First-principles data

compound	symmetry	case	functional	DOS near E$_F$ (about ±0.2 eV) [states/eV per atom]	strain-induced change in total energy [meV/atom]	average of the two in-plane principal stresses (tension taken as positive) [GPa]
ordered Ta$_{0.25}$Nb$_{0.75}$C	Cmmm	-1% equibiaxial strain in (001)	DFT-PBE	0.341	4.813	-6.795